Computed values

We ran scalar-relativistic r²SCAN on a pair of neutral Fe and Ru atoms in vacuum (lowest electronic state found, spin-unrestricted) and found that its mean-square total spin ⟨S²⟩ at a distance of 1.2 Å is 0.62, its mean-square total spin ⟨S²⟩ at a distance of 1.3 Å is 0.46, its mean-square total spin ⟨S²⟩ at a distance of 1.4 Å is 0.34, its mean-square total spin ⟨S²⟩ at a distance of 1.5 Å is 2.07, its mean-square total spin ⟨S²⟩ at a distance of 1.6 Å is 6.07 and its mean-square total spin ⟨S²⟩ at a distance of 1.8 Å is 6.13. We ran r²SCAN+rVV10 on atomic Cl adsorbed on TiN(111), with a full layer of F in the places of the next N (coverage 1.08 per nm²) (remark: an idealized termination; a bond of the surface opens) and found that its min. d(Cl–Ti), adsorbate Cl to surface Ti is 2.47 Å. When an adsorption layer of SiH₃ on the (210) facet of HfSi (silicon termination, cell edges b < c < a) (1.07 nm² cell) is calculated with RPBE//rev-vdW-DF2 (remark: not checked against measurements), the ΔEf per adsorbate at 0.9 nm^-2 vs. SiH₄(g) and H₂(g), mean is -0.44 eV, the ΔEf per adsorbate at 1.9 nm^-2 vs. SiH₄(g) and H₂(g), mean is -0.44 eV, the ΔEf per adsorbate at 2.8 nm^-2 vs. SiH₄(g) and H₂(g), mean is -0.42 eV, the ΔEf per adsorbate at 3.7 nm^-2 vs. SiH₄(g) and H₂(g), mean is -0.42 eV, the ΔEf per adsorbate at 4.7 nm^-2 vs. SiH₄(g) and H₂(g), mean is -0.30 eV and the ΔEf per adsorbate at 5.6 nm^-2 vs. SiH₄(g) and H₂(g), mean is -0.23 eV. When a C atom (bonded to 2 H and 2 C; one of 2 alike) of intact adsorbed BuSH on clean (001) face of TiSi₂ in the C54 structure (coverage 0.64 per nm²) is calculated with r²SCAN on r²SCAN+rVV10 geometries (remark: the thin slab distorts; the surface is metastable, as it has a lower form; the hole is probably overscreened in this small cell), the C Bader charge (core-hole state, incl. hole charge) is -1.08 e and the extra electrons in the adsorbate's Bader volumes with the core hole relative to the ground state (overestimate of charge transfer) is 0.40. We ran ωB97M-V//ωB97X-D3(BJ) on the gas-phase dissociative ionization e⁻ + Hf(CH2Ph)Cl3 → HfCl3 + CH2Ph⁺ + 2 e⁻ (remark: not checked against measurements) and found that its reaction threshold energy from thermochemistry at 0 K is 10.22 eV. We ran HSE06 ΔSCF on r²SCAN+rVV10 geometries on a surface Hf atom (bonded to 6 O, and to Cl of the adsorbate; 1.9 Å below the adsorbate-free surface's top heavy atom; one of 2 alike) beside intact adsorbed BCl3 on hydroxylated monoclinic HfO2(-111), with 2.3 terminal OH and 2.3 bridging OH per nm² (coverage 0.76 per nm²) (remark: its lab check passed, but had no case like this; a bond of the surface opens; less sure for a transition metal in a compound) and found that its XPS chemical shift of Hf 4f7/2 from the substrate component is 0.09 eV. When a Zn atom (bonded to 3 O; to 4 O without the defect; 2.49 Å from the defect) at an O vacancy holding one H (charge +1; as H on metal; the missing O was bonded to 2 In and 1 Zn; nearest metals In at 2.1 Å, Zn at 2.5 Å, In at 2.6 Å, Zn at 2.9 Å and Zn at 3.7 Å) in low-density amorphous InGaZnO₄ (4.75 g/cm³) is calculated with HSE06 on r²SCAN geometries (remark: such values missed their lab check; a learned potential made the glass), the ⁶⁷Zn NMR quadrupolar coupling parameter C_Q is 58.7 MHz. We ran r²SCAN-D4//ωB97X-D3(BJ) on gaseous SiClBr2I (name: dibromochloroiodosilane) (remark: this method's mean absolute error is over its lab check's limit) and found that its vertical ionization energy is 9.59 eV. When wurtzite BeO alloyed with Zn at 8.33% of the cation sites (stress-free, one quasi-random Be44Zn4O48 cell, single domain) is calculated with PBEsol (remark: not checked against measurements), the piezoelectric modulus e33 is 0.47 C m⁻², the piezoelectric modulus e31 is -0.27 C m⁻², the piezoelectric modulus e15 is -0.11 C m⁻² and the clamped-film piezoelectric coefficient e31,f is -0.37 C m⁻². We ran scalar-relativistic r²SCAN on a pair of neutral B and Os atoms in vacuum (lowest electronic state found, the interaction energy over the bare nuclei's repulsion) (remark: not checked against measurements; lacks spin-orbit coupling, which matters here) and found that its screening function of the repulsive pair potential at 1.3 Å is 0.000766, its screening function of the repulsive pair potential at 1.4 Å is -0.000157 and its screening function of the repulsive pair potential at 1.5 Å is -0.000803. We ran LAK on r²SCAN geometries on an O atom (bonded to 4 In at 2.13 to 2.33 Å) in amorphous In-Zn oxide (In:Zn = 5:1) (defect-free, quenched sample 1) (remark: such values missed their lab check; a learned potential made the glass) and found that its ¹⁷O NMR quadrupolar coupling parameter C_Q is 2.77 MHz. When the recoil ejection of Cl from the surface of initially clean W(110) surface with Cl at a coverage of 1.2 × 10¹⁴ cm⁻² (kick along the outward normal to the Cl atom, which has 3 Cl-W bonds to the surface and is outermost, 0.85 nm² cell at 0 K) is calculated with r²SCAN molecular dynamics (remark: this method missed its lab check on differences between elements' cohesive energies), the threshold recoil energy is 4.32 eV and the Eth(recoil)/E_removal(frozen atoms) is 1.01. When SiMe2(NMe2)2 adsorbed on amorphous SiO2 with 4.1 OH per nm² (coverage 0.69 per nm², intact) is calculated with ωB97M-V//r²SCAN+rVV10 (remark: the same calculation in r2SCAN+rVV10 missed its lab check; one small patch, and a learned potential made the glass; the surface is metastable, as it has a lower form), the E_slab+ads − E_slab − E_ads,free is -1.22 eV. We ran r²SCAN on Hf₃Ir₅B₂ [P4/mbm] (r2SCAN structure) and found that its mean Fermi velocity vF is 7.93 ×10⁵ m/s. We ran HSE06 on monoclinic (P21/c) HfO2 with Zr on 75% of the cation sites, with the dopants filling adjacent cation planes in turn, normal to the polar phase's a axis (stress-free, Zr24Hf8O64 cell) and found that its tr(ε^S)/3 (static, relative) is 18.7, its smallest principal static relative permittivity, strain-clamped is 15.7, its middle principal static relative permittivity at fixed strain is 19.3 and its largest eigenvalue of the static dielectric tensor at fixed strain is 21.0. We ran r²SCAN+rVV10 on atomic O adsorbed on bare θ-TaN(0001), ending in Ta (coverage 1.12 per nm²) (remark: the surface is metastable, as it has a lower form) and found that its min. d(O–Ta), adsorbate O to surface Ta is 2.03 Å. We ran r²SCAN + Boltzmann transport with a constant mean free path on NiZnSb [F-43m] (r2SCAN structure) (remark: not checked against measurements) and found that its transverse orbital magnetoresistance Δρ/ρ at Bλ = 100 T nm (averaged over three axes) is 0.61 %, its transverse orbital magnetoresistance Δρ/ρ at Bλ = 1000 T nm (averaged over three axes) is 19 %, its orbital LMR at B × MFP = 100 T nm (mean of three axes) is 0.60 % and its orbital LMR at B × MFP = 1000 T nm (mean of three axes) is 16 %. We ran HISS on the point defect Ga_C in cubic diamond (carbon) (net spin 2 μB at charge +1 and 1 μB at charge 0) (remark: the carrier changes its orbital on the way; such barriers missed their lab check, and real ones can be far lower) and found that its Marcus-theory energy barrier to hole capture, initial charge 0 is 0.00 eV. We ran CCSD(T)//ωB97X-D3(BJ) on the gas-phase dissociation AlCl2(NH3) → AlCl2 + NH3 (remark: not checked against measurements) and found that its energy required to break the bond at T = 0 K is 1.18 eV. When interstitial O in amorphous In-Ga oxide (In:Ga = 2:1) (at a site where it rests at charge 0 as a peroxide ion, with O bonded to Ga at 1.98 Å, In at 2.26 Å, and O bonded to In at 2.22 Å, In at 2.24 Å, Fermi level at the conduction band minimum, against ½O2) is calculated with DD-PBE0 (remark: a learned potential made the glass; not checked against measurements, and a related check on crystals missed; one site in one model), the energy of formation for charge state 0 is 0.95 eV and the energy of formation for charge state -2 is -1.22 eV. When a hydroxyl's O at interstitial H (charge +1) in amorphous ternary oxide containing indium and zinc in a mole ratio of 1 to 1 is calculated with r²SCAN with half a core hole (remark: such values missed their lab check; a learned potential made the glass; some sites aren't minima in HSE06; most sites include a lasting rearrangement of the glass), the mean O K-edge XAS centroid shift over 15 sites, relative to the same atom in the defect-free structure is 1.49 eV, the ΔE_centroid (O K-edge XAS, same atom with defect minus without, min over 15 sites) is 1.10 eV, the O K-edge absorption centroid shift relative to the same atom without the defect, maximum over 15 sites is 2.10 eV, the 1σ scatter of the O K-edge XAS center-of-gravity shift over 15 sites is 0.27 eV, the 5-site average of the K-edge NEXAFS centroid shift for O bonded to 2 In and 1 Zn, with respect to the same atom in the defect-free cell is 1.51 eV and the shift of the centroid of the O K-edge absorption (relative to the same atom without the defect, mean over the 4 sites where it's bonded to 3 In) is 1.57 eV. We ran r²SCAN+rVV10 on a lone Pt atom on unsupported monolayer 1H-MoS₂ with one S vacancy on the upper face, under 2% in-plane biaxial tension (at the transition state for passing through) and found that its sheet distortion energy (E_dist) is 5.39 eV. We ran r²SCAN-D4//ωB97X-D3(BJ) on the gas-phase ion-pair formation e⁻ + Si(GeH3)Cl3 → Si(GeH3)Cl2⁺ + Cl⁻ + e⁻ (remark: not checked against measurements) and found that its reaction threshold energy from thermochemistry at 0 K is 8.27 eV. When gaseous AgH (name: silver monohydride) is calculated with ωB97M-V without VV10//ωB97X-D3(BJ) (remark: not checked against measurements), the static isotropic electronic polarizability α_iso is 5.29 Å3.